Simulation summary

DFT-LDA gives the (010) ScMnAu4 surface in C2/m (t_film = 7.2 Å) a work function of 4.30 eV.
GGA-PBE gives ordered In0.25Ga0.75N in P-43m a volume of 12.7 Å³/atom.
WC predicts that a neutral scandium monovacancy in a sheet of GeBiScTe4 (28-atom host supercell, chemical potentials taken from the elemental phases) (remark: doubtful: it includes the strain energy of another functional's geometry) has a formation energy of 4.03 eV.
GGA-PBEsol gives the (100) CaGa surface in Cmcm (t_film = 3.9 Å) a surface energy of 0.74 J/m2.
HSE06@PBE predicts that a 2D form of ordered Ge0.5Si0.5P in Cm (1 ML) has a computed smallest direct gap of 2.480 eV.
DFT-LDA gives rutile-type ZrO2 a computed widest gap near the Fermi level of 3.488 eV and a computed gap between filled and empty levels of 3.488 eV. Experimentally, ZrO2 (phase not stated) has a band gap of 5.8 eV (gate oxide).
r2SCAN meta-GGA predicts that Mg substituting for Ni in KNi2Se2 in I4/mmm (1 in 10) has a substitution energy of -1.67 eV.
vdW-DF2 predicts that Mg3ZnSn2Si2N8 in C2 (remark: doubtful: it includes the strain energy of another functional's geometry) has a formation energy of -0.81 eV/atom.
PET-MAD-S 1.6 (machine-learned potential) gives the (100) Mg3F2Br4 surface in I4/mmm (t_film = 11.6 Å) a surface energy of 0.19 J/m2.
PET-MAD-S 1.6 (machine-learned potential) gives ordered HgSe0.5Te0.5 in P3m1 a formation energy of -0.22 eV/atom.
GGA-PBE predicts that Sr2ZrTiO6 in P4/mmm has a lattice constant a of 5.720 Å, a lattice constant c of 4.078 Å, a density of 5.107 g/cm³, a mean distance to the nearest neighbour of 2.165 Å and a mean distance from Zr to its 6 nearest neighbours of 2.067 Å.
r2SCAN meta-GGA gives In substituting for Si in 3C-SiC in F-43m (1 in 16) (remark: doubtful) a net spin moment of the cell of 0.343 μB and a largest spin moment on one atom of 0.028 μB.